Computed values

Br2ICl in C2/m by DD-PBE0 -> calculated band-gap energy 1.78 eV
In3As2Sb in Pmn21 by r²SCAN -> mean atomic volume 30.6 A^3/atom
Sn2ClF5 in I4mm, keeping the Pb2ClF5 lattice by r²SCAN -> calculated direct band gap 4.038 eV
chalcopyrite FeAgSe2 by r2SCAN+rVV10 -> largest local spin magnetic moment μ_spin 3.497 μ_B
Si3GeC6 in Cm by GGA-PBEsol -> incompressibility 205 GPa
Pt9Al2Ga intermetallic in P-3m1 by r²SCAN -> N(E) within ~0.4 eV of EF 0.575 states/eV per atom
Hf3MoC4 in Pm-3m by r²SCAN -> mean atomic volume 11.8 A^3/atom
CrAl2 in P6/mmm by HISS -> calculated band-gap energy 0.00 eV